Computed values

formula	space group	method	result
hexagonal Ag1 Cu1 Sn1	P-6m2	SevenNet-0 (machine-learned potential)	C44 2.26 GPa; Voigt-Reuss-Hill Poisson ratio ν_VRH 0.470
rhombohedral Be1 Mg1 Se4 Zn2	R3m	PET-OMAD-S (machine-learned potential)	C44 21.60 GPa; Voigt-Reuss-Hill Poisson ratio ν_VRH 0.312; longitudinal wave velocity of the polycrystalline aggregate 4.537 km s⁻¹; polycrystalline transverse sound velocity 2.372 km s⁻¹; elastic-constant Debye temperature T_D 282.6 K